First-principles data

Calculations on CeEuCo4Si4 (space group P4/mmm) with r²SCAN yield an abs. cross section per particle volume (small sphere in water, 400–700 nm) of 20 μm²/μm³ and an abs. cross section per particle volume (small sphere in water, 700–1350 nm) of 7.3 μm²/μm³.
Calculations on Tl3Ac2PuSe6 (space group #12) with r2SCAN+rVV10 shifted to the HSE06 gap yield a refractive index (589 nm, nearly ⊥ ab plane) of 2.58, a refractive index at 589 nm for light polarized at 3° to a of 2.61 and a refractive index nb at 589 nm of 2.64.